Calculated properties

Compound; Symmetry; Theory; Atomic volume [Å3/atom]
HfSn2PtSe8; C2/m; WC; 26